DFT results

| Crystal | Symmetry | System | Theory | Remark | Result | experiment |
|---|---|---|---|---|---|---|
| CdPSb | C2 | ε = +1.5% along [100], all other strain components zero | HSE06 | - | calculated band gap 0.70 eV | - |
| beta-CNb2 | P-31m | - | r2SCAN | - | resistivity at 300 K 37.5 μΩ cm | CNb2 (hcp, P63/mmc): resistivity = 65 μΩ cm (298 K) |
| AlAs3GaIn | Imm2 | - | PBEsol | - | lowest optical phonon at the zone centre (negative if imaginary) 56.25 cm⁻¹; mean lattice thermal conductivity at 300 K 16.93 W/(m K); mean lattice thermal conductivity at 300 K with a single isotope of each element 17.02 W/(m K) | - |
| Ti4AuAsN2 | P-6m2 | - | PBEsol | - | elastic constant C33 340.1 GPa; elastic constant C44 91.95 GPa; Poisson's ratio (Hill average) 0.311; longitudinal speed of sound in a polycrystal 6.172 km/s; transverse speed of sound in a polycrystal 3.232 km/s; elastic Debye temperature 460.4 K | - |
| CaO6SiTe | P312 | - | PET-MAD-S 1.6 (machine-learned potential) | - | elastic constant C44 52.13 GPa; Poisson's ratio (Hill average) 0.267; longitudinal speed of sound in a polycrystal 6.936 km/s; transverse speed of sound in a polycrystal 3.909 km/s; elastic Debye temperature 567.6 K | - |
| ilmenite-type LiNbO3 | R-3 | - | r2SCAN | - | mean electronic relative permittivity 4.153; long-wavelength refractive index (mean over directions) 2.038; birefringence (extraordinary less ordinary index) -0.388 | LiNbO3 (R3c): electronic permittivity = 4.5 (single crystal, at 1060 nm, square of refractive index at 1.06 um), refractive index = 2.2 (average index), size of the birefringence = 0.09 (single crystal, at 589 nm) |
| Ta3W2Ni | P4/mmm | - | r2SCAN | without LO-TO splitting | top optical phonon 199 cm⁻¹ | - |
| MgTe3Zn2 | Imm2 | - | r2SCAN | without LO-TO splitting | top optical phonon 262 cm⁻¹ | - |
| BiInO4 | Cmmm | (001) plane strained biaxially by -0.75% | PBEsol | without LO-TO splitting | top optical phonon 664 cm⁻¹ | - |
| hcp Ag | P63/mmc | +2.25% shear strain between [11-20] and [0001] | HSE06 | - | density of states within about 0.2 eV of the Fermi level 0.251 states/eV per atom; mean Fermi velocity 14.54 10⁵ m/s; energy relative to the unstrained cell 0.237 meV/atom; shear stress 0.410 GPa | - |
| Br4CrLi | I-4 | - | PBEsol | - | density of states within about 0.4 eV of the Fermi level 0.475 states/eV per atom; highest zone-centre vibration of the computed cell 348.1 cm⁻¹; largest spin moment on one atom 2.768 μB | - |
| ZrTi5W2Zn4 | I4/mmm | - | r2SCAN | - | energy of formation -0.19 eV per atom | - |